Computed values

AlGaSb2 (space group No. 115), Li-for-Al substitution, chemically ordered alloy by r2SCAN+rVV10 => Bader charge of the Li atom in charge state -2 0.83 e